Calculated properties

CrFeCoRu (Pmm2) (4 + 4 superlattice) was studied in r2SCAN (remark: doubtful), where its net magnetic moment equals 0.64 μB/atom. CaMgLa2Ga8 (P-4m2, no. 115) (SL with (m, n) = (1, 1)) was studied in PBEsol, where its formation energy equals -0.44 eV/atom. Within r²SCAN+D3(BJ)-ATM, Sr4Hg3Ga (Pmm2, no. 25) is found to have a density of states within about 0.4 eV of the Fermi level of 0.792 states/eV per atom. Within MACE-MPA-0 (machine-learned potential), Ni4CuAgPb2 (P2_1/m, no. 11) (SL with (m, n) = (2, 2)) (remark: doubtful) is found to have a bulk modulus of 101 GPa. Ca2SnPbAsP (Pm) (2 + 2 superlattice) was studied in PET-OMAD-S (machine-learned potential), where its bulk modulus equals 44 GPa. RbCs2Cu3P2 (R-3m) was studied in PBEsol, where its elastic Debye temperature equals 130.2 K. Within SevenNet-l3i5 (machine-learned potential), Fe2Co2Ni3Pd3 (Pc) (2 + 2 superlattice) is found to have a formation energy of 0.09 eV/atom. TaNbWAl (P4/mmm, no. 123) (SL with (m, n) = (4, 4)) was studied in PBEsol (remark: doubtful: the k-mesh, or the interpolation on it, may be too coarse), where its density of states within about 0.4 eV of the Fermi level equals 0.682 states/eV per atom. Within r²SCAN+rVV10, ScZrN2 (P4/mmm, no. 123) (remark: doubtful: it includes the strain energy of another functional's geometry) is found to have a formation energy of -2.23 eV/atom. Mg3ZnSe2S2 (Pm, no. 6) (SL with (m, n) = (2, 2)) was studied in GW (G0W0@PBEsol), where its onset of strong absorption (10 per μm) equals 4.777 eV, its reflectance at 589 nm equals 13.30 %, its refractive index at 589 nm equals 2.148, its extinction coefficient at 589 nm equals 0.000, its refractive index at 193 nm equals 2.981 and its extinction coefficient at 193 nm equals 1.143. ZrTaV4 (F-43m, no. 216) (SL with (m, n) = (1, 1)) was studied in PBEsol, where its bulk modulus equals 179 GPa. PdNi2 (P-3m1, no. 164) was studied in PBEsol+SOC, where its density of states within about 0.4 eV of the Fermi level equals 1.495 states/eV per atom, its largest spin moment on one atom equals 0.731 μB and its largest orbital moment on one atom, in size equals 0.066 μB. Ta2VMn (P4/mmm, no. 123) was studied in mBEEF (remark: doubtful: it includes the strain energy of another functional's geometry), where its formation energy equals -0.07 eV/atom. Within HSE06, In2Au4BiSb (Amm2, no. 38) (SL with (m, n) = (1, 1)) (remark: doubtful: it includes the strain energy of another functional's geometry) is found to have a formation energy of -0.10 eV/atom. Within EAM (force field), TiTaCu (P4/nmm) is found to have a volume of 16.2 Å³/atom. Sr2Mg2BiSb (I4mm, no. 107) (SL with (m, n) = (1, 1)) was studied in PBEsol, where its formation energy equals -0.70 eV/atom.